Calculated properties

[PET-OMat-S (machine-learned potential)] VSeTe (space group P-6m2, #187), H_i^0, pure-element reservoirs, 24-atom supercell (remark: doubtful: it includes the strain energy of another functional's geometry): energy of formation = -0.51 eV
[DFT (r2SCAN)] Cd3ZnTe4 (space group P-43m), neutral Te vacancy, 32-atom cell, from the pure elements: energy of formation = 2.74 eV
[PBE+rVV10L] trigonal selenium, V_Se^0, pure-element reservoirs, 27-atom supercell (remark: doubtful: it includes the strain energy of another functional's geometry): energy of formation = 1.21 eV
[PET-OMat-S (machine-learned potential)] Ta3W4 (space group R3), neutral W vacancy (site 2 of 2), 35-atom cell, W-rich: energy of formation = 3.95 eV